Crystal  Space group  Case  Method  Volume per atom [Å³ per atom]
C₇H₄BrNS  P2₁, no. 4  under an applied pressure of 4.5 GPa  r²SCAN+D3(BJ)  10